Computed values

At the rev-vdW-DF2 level, IrO adsorbed on Ir(100) shows a shortest Ir(adsorbate)–Ir(surface) bond length of 2.56 Å and a r(Ir–O) within the adsorbate of 1.70 Å.